Simulation summary

Calculations on VTaBa2O6 in I4/mmm with r²SCAN+U yield an rms thermal displacement of Ba atoms parallel to c at 298 K of 0.071 angstrom, a Ba RMS displacement ⊥ c at 298 K of 0.071 angstrom, an rms thermal displacement of Ta atoms parallel to c at 298 K of 0.051 angstrom, a Ta RMS displacement ⊥ c at 298 K of 0.051 angstrom, an rms thermal displacement of V atoms parallel to c at 298 K of 0.056 angstrom and a V RMS displacement ⊥ c at 298 K of 0.057 angstrom.
Calculations on NiKP3O9 in R3 (temp. 300 K) with r²SCAN+U yield a lattice contribution to the thermal conductivity parallel to a of 2.6 W m-1 K-1, a κph ∥ b of 2.6 W m-1 K-1 and a κL along c of 4.4 W m-1 K-1.